PBEsol on HSE06 geometries run on BN (F-43m), defect pair of the N vacancy and a Si atom occupying a B lattice site, charge 0, spin 1, about C3v symmetry, nucleus: B with 4 N at 1.55 to 1.57 Å, 4.22 Å from the atom with the most spin, mean of 6 alike finished: isotropic ¹¹B hyperfine coupling constant = 5.92 MHz, dipolar hyperfine coupling T of ¹¹B (A∥ = a_iso + 2T) = 1.04 MHz, ¹¹B quadrupolar coupling constant C_Q = -0.08 MHz, N↑ − N↓ in the atom's Voronoi cell = 0.015 electrons